Computed values

## surface reaction H2_ads + Br_ads → HBr_ads + H_ads on Mo(111)
rev-vdW-DF2 results
remark: not checked against measurements
surface reaction energy ΔE, each adsorbate in its own cell: 1.59 eV

## bare Ru(0001), reaction CH3O3S* → CH3* + O3S* at a full inhibitor layer of methanesulfonic acid (bound by MeSO3H → CH3SO3* + ½ H2; 5.7 per nm²), 1.57 nm² cell
optB88-vdW//r2SCAN+rVV10 results
remark: r2SCAN+rVV10 missed its lab check on layers' densities and losses; a product that is written as adsorbed lies loose; the products may lie far above their lowest places
E_rxn, adsorbed final state: 0.96 eV

## the reaction CCCC* → CCC* + C* on Si-terminated TaSi2(10-12)
r2SCAN+rVV10//rev-vdW-DF2 results
remark: not checked against measurements; the surface itself rearranges
surface reaction energy ΔE, each adsorbate in its own cell: 0.61 eV

## the reaction SiBr2CH3* → SiBrCH3* + Br* on Si-terminated C49-TiSi2(021) (axes a < c < b)
RPBE//rev-vdW-DF2 results
remark: not checked against measurements
surface reaction energy ΔE, each adsorbate in its own cell: -0.54 eV

## SiO2 (amorphous, dried, strained exposed Si, 1.4 free OH/nm²), reaction Si3H8 → SiH2(SiH3)* + SiH3* (opening one of the surface's Si-O bonds), 1.45 nm² cell
r2SCAN+rVV10 results
remark: not checked against measurements; one patch of a glass that a learned potential made; the slab has a lower form
ΔEr for forming the adsorbed products from the non-interacting reactants: -1.31 eV

## clean (110) facet of W, reaction Hf(NEtMe)4 → C12H31HfN4* + H* (by C-H scission; Hf(NEtMe)4 = tetrakis(ethylmethylamido)hafnium) at a full inhibitor layer of butanal (bound by butanal → C4H7O* + ½ H2; 4.0 per nm²), less one molecule per cell,, 1.48 nm² cell
r2SCAN+rVV10 results
remark: not checked against measurements; a product has no bond to the surface, and might desorb
ΔEr for forming the adsorbed products from the non-interacting reactants: -0.79 eV

## H transfer from HCOOH* to hfac* to form Hhfac* and HCOO* on the Ir(111) surface, Hhfac: hexafluoroacetylacetone (enol), hfac: hexafluoroacetylacetonate
rev-vdW-DF2 results
remark: not checked against measurements
surface reaction energy ΔE, each adsorbate in its own cell: -0.65 eV

## Si(100)-2×1:H, with a single H on every dimer atom, reaction RuO4 → RuO3* + O* (with further changes of bonds, opening one of the surface's Si-Si bonds, with one of its O inserted into a bond of the surface), 1.18 nm² cell
rev-vdW-DF2//r2SCAN+rVV10 results
remark: not checked against measurements; other bonds change too; the path was followed in a higher electronic state
ΔEr for forming the adsorbed products from the non-interacting reactants: -3.59 eV

## surface reaction AlH(CH3)2F_ads → AlH(CH3)F_ads + CH3_ads at the Al/Ir-terminated (110) surface of IrAl
RPBE//rev-vdW-DF2 results
remark: this method puts whole depositions too far uphill; a bond is so stretched that an adsorbate may be little more than its pieces
surface reaction energy ΔE, each adsorbate in its own cell: -0.44 eV

## bond-breaking step that turns adsorbed CHOH into adsorbed COH plus hydrogen adatom on Al/Co-terminated CoAl(110)
optB88-vdW//rev-vdW-DF2 results
remark: not checked against measurements
surface reaction energy ΔE, each adsorbate in its own cell: -0.88 eV

## the reaction cyclo[C(CCH2)CCCHCH]* → CH2CC(C)CHCHC* on Ni/Si-terminated NiSi(111)
RPBE//rev-vdW-DF2 results
remark: not checked against measurements
surface reaction energy ΔE, each adsorbate in its own cell: 1.26 eV

## reaction N(CH3)2* + NH3* → HN(CH3)2* + NH2* on Mo/N-terminated β-Mo2N(001)
r2SCAN+rVV10//rev-vdW-DF2 results
remark: not checked against measurements; the program warned about an electronic state
surface reaction energy ΔE, each adsorbate in its own cell: -0.19 eV